Computed values

DFT (PBEsol) predicts that Y₃Pd₂Ga (P4/mmm, No. 123) has a mean atomic volume of 21.2 Å3/atom.

DFT (PBEsol) gives LiNaMoSe₄ (I4̄, No. 82) (remark: without LO-TO splitting) a maximum zone-center phonon frequency (no LO-TO splitting) of 349 1/cm.

r2SCAN+D3(BJ)-ATM gives LiIrS₂ (P3̄m1, No. 164) a directionally averaged hole effective mass (harmonic mean) of 0.749 m₀.

HSE06 hybrid DFT predicts that Ti₄CN₃ (Pmmm, No. 47) has a bulk modulus K of 304 GPa.

r2SCAN+D3(BJ) gives Ge₂AsPSe₂ (P1̄, No. 2) a formation energy from the elements of -0.12 eV/atom.

WC gives ordered BaSe₀.₅Te₀.₅ (R3̄m, No. 166) a calculated Eg^dir of 1.781 eV.

HISS gives ordered Sc₀.₅Al₀.₅N (Cmmm, No. 65) (remark: doubtful: the cell and its end members may not have kept one structure) a ΔE_mix vs. P42/mnm AlN and P42/mnm ScN of 88.16 meV atom⁻¹.

r2SCAN meta-GGA predicts that Ba₂AuP (Fm3̄m, No. 225) ((111) in-plane biaxial strain of -0.75%) has an E(ε) − E(0) of 0.752 meV atom⁻¹ and a ⟨σ∥⟩ (tension positive) of -0.528 GPa.

PET-OMAD-S+D3(BJ) (machine-learned potential) gives Mg₂Al₂Te₄Se (P3̄m1, No. 164) (-1% strain applied along the [11̄00] axis) an E(ε) − E(0) of 0.475 meV atom⁻¹ and a longitudinal stress in uniaxial tension (+) or compression (−) of -0.551 GPa.

r2SCAN meta-GGA predicts that ordered Ba₀.₅Ca₀.₅S (R3̄m, No. 166) ((0001) in-plane biaxial strain of +0.8%) (remark: without LO-TO splitting) has a maximum zone-center phonon frequency (no LO-TO splitting) of 246 1/cm.

r2SCAN meta-GGA predicts that SrIr₂B₂N (I4/mmm, No. 139) (at a pressure of 5 GPa) has a lowest zone-centre optic mode frequency (negative when imaginary) of 126.2 1/cm.

r2SCAN meta-GGA gives BaGa₂Te₄ (P4/nbm, No. 125) (same cell size and shape as BaIn₂Te₄) a calculated VBM–CBM gap of 0.96 eV.

MACE-MPA-0+D3(BJ) (machine-learned potential) predicts that Ba2In2O5 (P21/c) has a Voigt–Reuss–Hill shear modulus of 7.94 GPa, a Young's modulus E in the Hill approximation of 22.33 GPa, a Poisson's ratio νH in the Hill approximation of 0.406, a polycrystalline longitudinal sound velocity of 3.277 km/s, a transverse sound velocity vt of the polycrystalline aggregate of 1.303 km/s and a θD^el of 154.4 K.

r2SCAN meta-GGA predicts that CuAg₂Al (I4/mmm, No. 139) (same cell size and shape as CuAg₂In) (remark: without LO-TO splitting) has a maximum zone-center phonon frequency (no LO-TO splitting) of 185 1/cm.

r2SCAN meta-GGA predicts that Ba₄C₃F (Pm3̄m, No. 221) has a formation energy from the elements of 0.12 eV/atom.

r2SCAN+SOC gives La₄CS₂ (Cmmm, No. 65) a DOS within ~0.2 eV of EF of 0.630 states/eV per atom.

r2SCAN+D3(BJ)-ATM gives NaBiTi₂O₆ (P4mm, No. 99) a formation energy from the elements of -2.67 eV/atom.

rSCAN gives Lu₂SbTe (R3m, No. 160) a formation energy from the elements of -1.23 eV/atom.

DFT-LDA predicts that TaNi (P4/nmm, No. 129) (remark: without LO-TO splitting) has a maximum zone-center phonon frequency (no LO-TO splitting) of 229 1/cm.

PET-MAD-S 1.6 (machine-learned potential) gives In3PSb2 (I-4m2) an elastic stiffness coefficient c44 of 31.02 GPa, a Poisson's ratio νH in the Hill approximation of 0.295, a HV (empirical estimate) of 3.515 GPa, a polycrystalline longitudinal sound velocity of 3.847 km/s, a transverse sound velocity vt of the polycrystalline aggregate of 2.073 km/s and a θD^el of 217.9 K.

r2SCAN+D3(BJ) predicts that BaRaCaSO6 (F-43m) has a static dielectric constant κ of 15.9.

M06-SX gives YInSe₂ (R3̄m, No. 166) a calculated VBM–CBM gap of 1.17 eV.

DFT (PBEsol) gives Au₄AgIn (C2/m, No. 12) (remark: without LO-TO splitting) a maximum zone-center phonon frequency (no LO-TO splitting) of 160 1/cm.

DFT (PBEsol) gives ZrTa₂NbSi₂ (Cm, No. 8) a bulk modulus K of 195 GPa.